Sr2Pd3SnAs4 [P-4m2] was studied in r²SCAN, where its lightness (L*) equals 70, its colour parameter a* equals 5, its CIELAB b* equals 2 and its chroma C* equals 5.

BiMg₆Pd₂ [Immm] was studied in r²SCAN, where its orbital-resolved DOS at EF for Pd 4d (eV⁻¹ per Pd atom) equals 0.11, its orbital-resolved DOS at EF for Bi 6s (eV⁻¹ per Bi atom) equals 0.036 and its orbital-resolved DOS at EF for Bi 6p (eV⁻¹ per Bi atom) equals 0.34.

Ag₃F₈Fe [P1] was studied in r²SCAN+U, where its elastic tensor component C11 equals 29.8 GPa, its elastic tensor component C12 equals 25.7 GPa, its elastic tensor component C13 equals 26.6 GPa, its elastic tensor component C22 equals 51.4 GPa, its elastic tensor component C23 equals 35.5 GPa and its elastic tensor component C33 equals 97.1 GPa.

Within r²SCAN, CoRu₂Ta₃ [Cmmm] is found to have an electric field gradient Vzz at Co of 1.11 ×10²¹ V/m², an asymmetry parameter of the electric field gradient at Co of 0.02, a Co quadrupolar coupling magnitude of 11.3 MHz and a highest nuclear quadrupole resonance frequency of cobalt of 2.42 MHz.

Within r²SCAN+rVV10, AsCa₄I₂Sb [P2/m] is found to have a 4p orbital population per As atom (occupied states) of 5.0, a mean energy of the filled arsenic 4p states measured from the valence band edge of -1.23 eV, a 5p orbital population per I atom (occupied states) of 5.7 and a mean energy of the filled iodine 5p states measured from the valence band edge of -4.10 eV.

Within r²SCAN, Y3Zn4Ga4 [Immm] is found to have a product of resistivity and electron mean free path along the least favourable axis of 37.2 ×10⁻¹⁶ Ω m².

ClFe₂₄K₆LiS₂₆ [Pmm2] was studied in r²SCAN, where its magnetization M equals 0.00 μ_B/atom.

NiVSe2 [P21/c] was studied in r²SCAN+rVV10, where its cell volume per atom equals 18.2 Å3/atom.

Within r²SCAN+rVV10, ordered CdTe₀.₅Se₀.₅ [P3m1] is found to have a 4d orbital population per Cd atom (occupied states) of 10, a mean energy of the filled cadmium 4d states measured from the valence band edge of -8.35 eV, a 5s orbital population per Te atom (occupied states) of 1.9, a mean energy of the filled tellurium 5s states measured from the valence band edge of -10.80 eV, a 5p orbital population per Te atom (occupied states) of 5.1 and a mean energy of the filled tellurium 5p states measured from the valence band edge of -1.99 eV.

Within r²SCAN, FeMnTi₄ [P4/mmm] is found to have an elastic tensor component C11 of 270 GPa, an elastic tensor component C12 of 56.1 GPa, an elastic tensor component C13 of 76.2 GPa, an elastic tensor component C33 of 207 GPa, an elastic tensor component C44 of 58.4 GPa and an elastic tensor component C66 of 50.8 GPa.

HgO₈Tc₂Y [P3̄m1] was studied in r²SCAN+rVV10, where its cell volume per atom equals 19.7 Å3/atom.

C6H18Cl4P2Si [P21/c] was studied in r²SCAN+rVV10, where its Pugh's ductility index (B/G) equals 1.89, its longitudinal sound velocity equals 3.58 km s⁻¹, its transverse wave speed cT equals 2.00 km s⁻¹, its Debye sound velocity vD equals 2.22 km s⁻¹, its T_Debye equals 299 K and its κ_min equals 0.86 W m-1 K-1.